Relaxed structures from a DFT study of interstitial O at the Sb core of the 90° Shockley partial in GaSb (F-43m)

They can include metastable forms and reference structures, such as a clean host or a free molecule. Learned potentials proposed many of the starting structures, and made any amorphous part.

The defect in the dipole's cell (Ga288OSb288, charge +2), relaxed in r2SCAN:
577
Lattice="21.2393 -21.3152 0.0118 23.7565 21.3152 -0.032 0 0 17.3492" pbc="T T T"
Sb 22.116 -18.203 0.012
Ga 24.595 -17.307 0.012
Sb 24.481 -14.65 0.008
Ga 19.479 -13.746 0.009
Ga 26.95 -13.719 0.003
Sb 11.883 -11.083 0.012
Sb 19.441 -11.082 0.007
Sb 26.915 -11.077 0.001
Ga 21.949 -10.204 0.005
Sb 29.424 -7.567 -0.002
Sb 21.982 -7.542 0.007
Ga 24.489 -6.654 0.004
Ga 31.918 -6.711 0.016
Ga 9.31 -6.619 0.014
Ga 16.983 -6.643 -0.001
Sb 31.969 -4.061 0.012
Sb 9.218 -3.952 0.017
Sb 17.106 -3.981 -0.005
Sb 24.611 -3.991 0.006
Ga 4.154 -3.101 0.018
Ga 19.655 -3.107 0.003
Ga 27.122 -3.095 0
Sb 20.012 -0.459 0.003
Ga 1.23 0.454 0.035
Ga 22.526 0.456 -0.011
Sb 22.86 3.104 -0.002
Sb 38.354 3.069 -0.014
Sb 15.523 3.228 0.002
Ga 25.384 4.01 -0.004
Ga 33.062 3.99 -0.007
Ga 40.848 4.023 -0.02
Ga 18 4.051 0.002
Sb 18.072 6.684 0.009
Sb 25.507 6.669 -0.002
Sb 33.087 6.661 -0.016
Ga 28.028 7.55 -0.002
Ga 35.631 7.54 -0.021
Ga 20.557 7.561 0
Sb 13.123 10.177 -0.012
Sb 20.581 10.208 0.007
Sb 28.068 10.215 -0.004
Ga 15.611 11.037 0.028
Ga 23.068 11.107 -0.005
Ga 30.585 11.102 0.008
Sb 23.029 13.766 -0.007
Sb 30.56 13.774 -0.007
Ga 18.057 14.571 -0.012
Ga 25.523 14.657 -0.011
Sb 25.412 17.317 -0.016
Ga 20.406 18.184 -0.017
Sb 3.772 -0.444 0.098
Ga 8.598 0.433 0.081
Sb 15.585 13.675 0.069
Ga 34.467 -3.262 0.166
Ga 14.95 0.668 0.335
Sb 35.014 -0.684 0.621
Ga 12.66 0.658 1.34
Sb 37.622 -0.653 1.911
Sb 13.23 -3.859 2.005
Sb 11.877 3.147 2.027
Sb 30.623 -11.104 2.148
Ga 13.175 -6.55 2.094
Ga 15.857 -3.047 2.143
Sb 31.146 -0.512 2.134
Ga 26.286 0.46 2.102
Ga 42.504 0.473 2.142
Ga 36.935 3.891 2.131
Ga 7.034 4.055 2.121
Ga 14.292 4.138 2.134
Sb 36.891 6.592 2.142
Ga 9.417 7.583 2.103
Ga 24.123 18.196 2.148
Sb 18.38 -18.191 2.174
Ga 20.872 -17.291 2.18
Sb 20.744 -14.638 2.175
Sb 28.184 -14.622 2.154
Ga 15.659 -13.78 2.172
Ga 23.237 -13.755 2.173
Sb 15.653 -11.095 2.167
Sb 23.195 -11.098 2.17
Ga 33.125 -10.292 2.164
Ga 10.624 -10.16 2.189
Ga 18.174 -10.202 2.178
Ga 25.685 -10.204 2.173
Sb 33.108 -7.664 2.171
Sb 25.712 -7.55 2.172
Sb 10.637 -7.463 2.178
Sb 18.212 -7.529 2.185
Ga 20.738 -6.656 2.178
Ga 28.207 -6.675 2.164
Sb 5.459 -3.965 2.194
Sb 20.866 -3.991 2.186
Sb 28.304 -4.017 2.168
Ga 38.013 -3.263 2.169
Ga 30.803 -3.166 2.181
Ga 23.392 -3.093 2.171
Ga 7.969 -3.024 2.228
Sb 16.41 -0.43 2.243
Sb 23.733 -0.442 2.155
Ga 18.902 0.445 2.202
Ga 5.082 0.459 2.248
Sb 4.593 3.103 2.17
Sb 19.154 3.101 2.173
Sb 26.644 3.108 2.151
Sb 34.29 3.123 2.173
Ga 21.65 3.998 2.169
Ga 29.216 3.97 2.151
Sb 29.302 6.645 2.158
Sb 14.352 6.75 2.173
Sb 21.77 6.655 2.169
Ga 31.847 7.507 2.199
Ga 16.85 7.553 2.177
Ga 24.268 7.56 2.166
Sb 16.856 10.187 2.192
Sb 24.311 10.221 2.166
Sb 31.871 10.204 2.174
Ga 19.335 11.082 2.173
Ga 26.816 11.115 2.164
Sb 19.293 13.732 2.172
Sb 26.793 13.78 2.16
Ga 21.769 14.636 2.162
Ga 29.301 14.683 2.165
Sb 21.651 17.292 2.152
Sb 23.77 20.856 2.158
Ga 35.585 -6.823 2.277
Sb 35.568 -4.186 2.354
Sb 7.67 -0.36 2.413
Ga 33.561 0.583 2.403
Sb 12.671 -0.38 3.872
Ga 12.076 -2.977 4.226
Sb 41.207 -0.461 4.246
Ga 29.903 0.456 4.237
O 34.049 0.488 4.164
Ga 38.621 0.458 4.203
Ga 10.677 4.099 4.226
Sb 22.122 -18.201 4.347
Ga 24.6 -17.304 4.349
Sb 24.473 -14.655 4.342
Sb 16.961 -14.65 4.336
Ga 19.472 -13.76 4.341
Ga 26.953 -13.771 4.337
Sb 11.882 -11.107 4.349
Sb 19.441 -11.098 4.34
Sb 26.898 -11.125 4.337
Ga 29.382 -10.263 4.323
Ga 14.391 -10.159 4.326
Ga 21.949 -10.215 4.339
Sb 21.986 -7.554 4.339
Sb 29.369 -7.631 4.335
Sb 14.411 -7.464 4.302
Ga 31.869 -6.863 4.341
Ga 24.488 -6.656 4.338
Sb 31.847 -4.246 4.346
Sb 24.611 -3.998 4.334
Ga 4.121 -3.116 4.35
Ga 19.619 -3.087 4.349
Ga 27.117 -3.105 4.334
Sb 27.406 -0.45 4.308
Ga 1.247 0.461 4.326
Sb 15.442 3.099 4.28
Sb 22.875 3.104 4.333
Sb 30.448 3.068 4.348
Sb 38.295 3.102 4.3
Sb 8.203 3.223 4.323
Ga 17.929 3.98 4.334
Ga 25.401 4.006 4.322
Ga 40.824 4.004 4.298
Sb 18.041 6.635 4.344
Sb 10.653 6.729 4.258
Sb 25.522 6.671 4.327
Ga 20.531 7.528 4.334
Ga 35.625 7.508 4.326
Ga 13.129 7.591 4.34
Ga 28.045 7.56 4.323
Sb 13.116 10.215 4.344
Sb 20.566 10.182 4.335
Sb 28.093 10.235 4.326
Ga 23.053 11.091 4.334
Ga 30.615 11.145 4.332
Sb 23.016 13.75 4.33
Sb 30.624 13.835 4.326
Ga 18.056 14.592 4.349
Ga 25.509 14.642 4.325
Sb 25.388 17.301 4.317
Ga 20.408 18.204 4.315
Ga 16.956 -6.609 4.351
Ga 9.391 -6.501 4.355
Sb 39.216 -4.074 4.365
Sb 17.047 -3.935 4.362
Sb 9.414 -3.789 4.357
Sb 3.756 -0.456 4.35
Sb 19.989 -0.439 4.422
Ga 15.155 0.428 4.393
Ga 22.538 0.453 4.359
Ga 33.077 3.866 4.418
Sb 33.097 6.577 4.394
Ga 15.619 11.026 4.368
Sb 15.603 13.655 4.409
Ga 34.284 -3.396 4.535
Ga 8.787 0.656 4.68
Sb 33.79 -0.891 5.503
Ga 11.07 0.643 5.691
Sb 31.042 -0.684 6.339
Sb 37.654 -0.512 6.448
Ga 42.489 0.458 6.411
Sb 11.825 3.132 6.375
Ga 9.426 7.569 6.446
Sb 18.35 -18.204 6.504
Ga 20.849 -17.307 6.512
Sb 20.73 -14.651 6.514
Sb 28.182 -14.614 6.522
Ga 23.226 -13.771 6.514
Ga 15.693 -13.748 6.505
Sb 15.668 -11.075 6.491
Sb 23.18 -11.114 6.512
Sb 30.626 -11.109 6.49
Ga 33.115 -10.263 6.526
Ga 10.624 -10.169 6.517
Ga 18.188 -10.199 6.506
Ga 25.669 -10.228 6.504
Sb 25.683 -7.58 6.51
Sb 33.104 -7.635 6.536
Sb 10.636 -7.472 6.519
Sb 18.226 -7.535 6.502
Ga 20.749 -6.659 6.506
Ga 28.175 -6.73 6.509
Ga 13.169 -6.555 6.49
Sb 28.223 -4.09 6.517
Sb 5.432 -3.998 6.508
Sb 20.877 -3.999 6.503
Sb 13.218 -3.862 6.478
Ga 30.702 -3.293 6.507
Ga 37.966 -3.174 6.517
Ga 23.403 -3.101 6.505
Ga 7.932 -3.049 6.505
Sb 23.753 -0.453 6.514
Ga 26.261 0.477 6.493
Sb 4.592 3.118 6.508
Sb 19.131 3.089 6.507
Sb 26.624 3.12 6.501
Ga 14.31 3.999 6.464
Ga 21.641 3.984 6.497
Ga 29.176 4.001 6.492
Ga 37.024 3.975 6.517
Ga 7.045 4.066 6.519
Sb 14.332 6.648 6.488
Sb 21.763 6.647 6.503
Sb 36.941 6.648 6.494
Sb 29.287 6.667 6.5
Ga 16.82 7.518 6.511
Ga 24.266 7.545 6.495
Ga 31.825 7.541 6.525
Sb 16.845 10.161 6.533
Sb 24.307 10.207 6.499
Sb 31.862 10.224 6.507
Ga 19.33 11.052 6.504
Ga 26.813 11.096 6.494
Sb 19.303 13.7 6.5
Sb 26.781 13.761 6.491
Ga 21.768 14.641 6.495
Ga 29.287 14.654 6.488
Sb 21.657 17.302 6.485
Ga 24.131 18.207 6.485
Sb 23.798 20.87 6.459
Ga 35.597 -6.832 6.593
Ga 15.811 -3.01 6.553
Sb 7.338 -0.433 6.612
Ga 18.676 0.448 6.581
Ga 4.859 0.457 6.553
Sb 34.512 3.021 6.608
Sb 35.576 -4.198 6.671
Sb 16.074 -0.35 6.736
Ga 35.281 0.499 7.156
Sb 11.065 -0.414 8.205
Sb 14.443 -7.516 8.637
Ga 11.722 -3.008 8.552
Sb 27.511 -0.456 8.621
Sb 41.399 -0.469 8.624
Ga 30.077 0.449 8.592
Ga 38.915 0.426 8.556
Sb 30.466 3.086 8.638
Ga 10.692 4.08 8.559
Sb 10.645 6.708 8.613
Sb 22.116 -18.204 8.682
Ga 24.595 -17.308 8.684
Sb 24.482 -14.65 8.682
Sb 16.966 -14.64 8.68
Ga 19.474 -13.751 8.684
Ga 26.95 -13.72 8.678
Sb 11.879 -11.099 8.69
Sb 19.436 -11.088 8.682
Sb 26.915 -11.077 8.676
Ga 14.401 -10.195 8.664
Ga 21.945 -10.208 8.68
Ga 29.41 -10.214 8.66
Sb 29.426 -7.568 8.676
Sb 21.977 -7.546 8.683
Ga 24.482 -6.659 8.681
Ga 31.92 -6.707 8.698
Ga 9.309 -6.621 8.687
Ga 16.98 -6.647 8.674
Sb 31.97 -4.053 8.704
Sb 39.214 -4.111 8.658
Sb 9.217 -3.953 8.69
Sb 17.104 -3.985 8.669
Sb 24.598 -3.997 8.685
Ga 4.153 -3.1 8.688
Ga 19.653 -3.109 8.676
Ga 27.105 -3.101 8.683
Sb 20.01 -0.461 8.676
Ga 1.232 0.454 8.7
Ga 22.523 0.455 8.659
Sb 8.267 3.109 8.658
Sb 22.86 3.103 8.671
Sb 38.345 3.053 8.671
Sb 15.523 3.228 8.675
Ga 33.075 3.898 8.713
Ga 25.384 4.009 8.669
Ga 40.84 4.015 8.659
Ga 18 4.05 8.674
Sb 33.094 6.596 8.684
Sb 18.072 6.684 8.68
Sb 25.506 6.668 8.671
Ga 13.133 7.546 8.652
Ga 28.028 7.547 8.671
Ga 35.622 7.519 8.66
Ga 20.556 7.561 8.672
Sb 13.123 10.174 8.662
Sb 20.58 10.209 8.677
Sb 28.068 10.213 8.67
Ga 15.613 11.029 8.704
Ga 23.067 11.107 8.666
Ga 30.585 11.098 8.678
Sb 23.028 13.765 8.663
Sb 30.559 13.771 8.666
Ga 18.062 14.564 8.662
Ga 25.522 14.657 8.66
Sb 25.412 17.317 8.653
Ga 20.409 18.179 8.658
Sb 3.772 -0.444 8.767
Ga 8.597 0.432 8.754
Sb 15.591 13.666 8.751
Ga 34.478 -3.27 8.889
Ga 14.951 0.667 9.008
Sb 35.043 -0.706 9.508
Ga 12.66 0.657 10.013
Sb 37.693 -0.677 10.63
Sb 13.23 -3.86 10.679
Sb 11.877 3.147 10.701
Sb 18.388 -18.192 10.846
Sb 20.746 -14.638 10.848
Sb 28.184 -14.623 10.828
Ga 15.652 -13.795 10.849
Ga 23.239 -13.755 10.846
Sb 15.647 -11.106 10.842
Sb 23.195 -11.098 10.845
Sb 30.624 -11.105 10.824
Ga 33.126 -10.296 10.839
Ga 25.685 -10.205 10.848
Sb 33.114 -7.669 10.846
Sb 25.71 -7.552 10.847
Ga 28.205 -6.677 10.841
Ga 13.174 -6.551 10.768
Sb 28.299 -4.02 10.844
Ga 23.383 -3.096 10.849
Ga 15.857 -3.047 10.817
Sb 31.102 -0.502 10.811
Sb 23.712 -0.444 10.836
Ga 26.253 0.462 10.786
Ga 42.528 0.474 10.81
Sb 4.593 3.103 10.843
Sb 19.154 3.101 10.846
Sb 26.635 3.107 10.829
Ga 36.932 3.856 10.832
Ga 21.649 3.998 10.842
Ga 29.206 3.971 10.832
Ga 7.033 4.054 10.795
Ga 14.293 4.137 10.808
Sb 29.295 6.646 10.835
Sb 36.881 6.567 10.822
Sb 14.353 6.748 10.847
Sb 21.768 6.655 10.842
Ga 9.417 7.581 10.778
Ga 24.266 7.56 10.839
Sb 24.308 10.222 10.839
Sb 31.869 10.203 10.844
Ga 19.337 11.078 10.847
Ga 26.814 11.115 10.835
Sb 19.298 13.727 10.847
Sb 26.791 13.781 10.833
Ga 21.773 14.632 10.836
Ga 29.299 14.686 10.835
Sb 21.658 17.288 10.824
Ga 24.129 18.194 10.82
Sb 23.786 20.855 10.828
Ga 20.877 -17.291 10.852
Ga 10.622 -10.162 10.861
Ga 18.169 -10.209 10.853
Sb 10.636 -7.463 10.851
Sb 18.207 -7.535 10.86
Ga 20.733 -6.66 10.853
Sb 5.457 -3.963 10.865
Sb 20.859 -3.994 10.862
Ga 38.024 -3.298 10.858
Ga 30.793 -3.159 10.873
Ga 7.968 -3.023 10.9
Sb 16.41 -0.431 10.918
Ga 18.903 0.445 10.877
Ga 5.081 0.459 10.92
Sb 34.281 3.016 10.948
Ga 16.852 7.548 10.851
Ga 31.84 7.506 10.864
Sb 16.859 10.181 10.867
Ga 35.593 -6.835 10.958
Sb 35.575 -4.205 11.068
Sb 7.669 -0.36 11.086
Ga 33.535 0.46 11.329
Sb 12.671 -0.379 12.545
Ga 12.075 -2.976 12.899
Sb 41.258 -0.465 12.922
Ga 29.873 0.447 12.929
Ga 38.701 0.461 12.884
Ga 10.677 4.097 12.901
Sb 10.653 6.728 12.933
Sb 22.125 -18.201 13.021
Ga 24.604 -17.303 13.024
Sb 24.475 -14.653 13.016
Sb 16.969 -14.646 13.012
Ga 19.479 -13.757 13.015
Ga 26.956 -13.769 13.012
Sb 11.881 -11.103 13.022
Sb 19.443 -11.095 13.014
Sb 26.902 -11.122 13.011
Ga 29.386 -10.258 12.998
Ga 14.392 -10.157 13
Ga 21.95 -10.214 13.013
Sb 21.986 -7.553 13.014
Sb 29.378 -7.624 13.008
Sb 14.41 -7.463 12.975
Ga 31.879 -6.856 13.013
Ga 24.487 -6.657 13.012
Ga 16.955 -6.608 13.026
Ga 9.39 -6.498 13.027
Sb 31.879 -4.238 13.012
Sb 39.235 -4.089 13.049
Sb 24.607 -3.999 13.01
Sb 17.045 -3.935 13.038
Sb 9.413 -3.787 13.031
Ga 4.122 -3.116 13.024
Ga 19.616 -3.086 13.026
Ga 27.11 -3.106 13.008
Sb 3.76 -0.456 13.026
Sb 27.383 -0.452 12.983
Ga 1.253 0.462 13.003
Ga 22.53 0.454 13.041
Sb 15.443 3.099 12.955
Sb 22.87 3.105 13.009
Sb 30.435 3.066 13.028
Sb 38.327 3.099 12.982
Sb 8.202 3.222 12.998
Ga 17.93 3.979 13.009
Ga 25.394 4.009 12.998
Ga 40.847 4.011 12.974
Sb 18.042 6.634 13.02
Sb 25.517 6.674 13.002
Ga 20.531 7.527 13.01
Ga 35.627 7.512 13
Ga 13.13 7.589 13.014
Ga 28.039 7.565 12.997
Sb 13.119 10.212 13.019
Sb 20.566 10.182 13.011
Sb 28.09 10.24 12.999
Ga 15.624 11.016 13.044
Ga 23.054 11.09 13.009
Ga 30.609 11.157 12.997
Sb 23.018 13.749 13.006
Sb 30.621 13.843 12.995
Ga 18.066 14.58 13.029
Ga 25.51 14.642 13
Sb 25.39 17.301 12.993
Ga 20.423 18.195 12.991
Sb 19.984 -0.438 13.101
Ga 15.155 0.428 13.068
Ga 33.054 3.91 13.12
Sb 33.089 6.605 13.067
Sb 15.612 13.642 13.086
Ga 34.29 -3.297 13.22
Ga 8.784 0.655 13.355
Sb 33.792 -0.703 13.753
Ga 11.069 0.642 14.366
Sb 31.144 -0.669 14.956
Sb 11.825 3.131 15.05
Sb 37.687 -0.501 15.088
Ga 42.506 0.461 15.097
Ga 14.31 3.998 15.14
Ga 9.427 7.569 15.12
Sb 23.809 20.87 15.14
Sb 18.363 -18.201 15.182
Ga 20.859 -17.303 15.188
Sb 20.735 -14.647 15.189
Sb 28.182 -14.613 15.197
Ga 23.231 -13.766 15.188
Ga 15.704 -13.737 15.179
Sb 15.673 -11.066 15.165
Sb 23.185 -11.108 15.186
Sb 30.628 -11.108 15.164
Ga 33.118 -10.262 15.198
Ga 10.624 -10.161 15.189
Ga 18.193 -10.193 15.18
Ga 25.675 -10.221 15.178
Sb 25.693 -7.57 15.183
Sb 33.111 -7.635 15.206
Sb 10.636 -7.466 15.192
Sb 18.229 -7.53 15.177
Ga 20.751 -6.656 15.181
Ga 28.187 -6.714 15.179
Ga 13.17 -6.552 15.164
Sb 28.25 -4.069 15.183
Sb 5.432 -3.997 15.184
Sb 20.879 -3.996 15.179
Sb 13.218 -3.859 15.153
Ga 30.737 -3.272 15.158
Ga 37.968 -3.169 15.181
Ga 23.404 -3.099 15.181
Ga 7.932 -3.049 15.18
Ga 15.811 -3.009 15.229
Sb 23.754 -0.45 15.193
Ga 4.857 0.457 15.231
Ga 26.263 0.478 15.175
Sb 4.591 3.118 15.184
Sb 19.13 3.09 15.184
Sb 26.618 3.123 15.176
Ga 21.64 3.986 15.174
Ga 29.167 4.006 15.167
Ga 37.044 3.998 15.183
Ga 7.045 4.066 15.194
Sb 14.332 6.648 15.164
Sb 21.763 6.648 15.179
Sb 29.282 6.673 15.173
Sb 36.952 6.665 15.165
Ga 16.821 7.516 15.188
Ga 24.266 7.546 15.172
Ga 31.807 7.58 15.186
Sb 16.847 10.158 15.212
Sb 24.307 10.209 15.175
Sb 31.856 10.251 15.173
Ga 19.332 11.049 15.182
Ga 26.812 11.098 15.17
Sb 19.307 13.696 15.183
Sb 26.781 13.763 15.167
Ga 21.771 14.64 15.173
Ga 29.288 14.655 15.163
Sb 21.663 17.3 15.166
Ga 24.136 18.206 15.164
Ga 35.601 -6.816 15.253
Sb 35.577 -4.186 15.316
Sb 7.337 -0.432 15.289
Ga 18.674 0.449 15.26
Sb 34.525 3.073 15.275
Sb 16.073 -0.349 15.412
Ga 35.263 0.498 15.579
Sb 11.065 -0.413 16.88
Ga 11.723 -3.007 17.227
Ga 30.144 0.447 17.248
Ga 38.905 0.439 17.22
Ga 10.692 4.08 17.234
Ga 14.406 -10.185 17.338
Ga 29.409 -10.213 17.333
Sb 14.446 -7.508 17.311
Sb 39.208 -4.101 17.329
Sb 27.556 -0.453 17.277
Sb 41.388 -0.465 17.297
Sb 8.267 3.109 17.334
Sb 30.48 3.098 17.301
Sb 10.645 6.708 17.287
Ga 13.133 7.548 17.327
Sb 16.971 -14.632 17.354
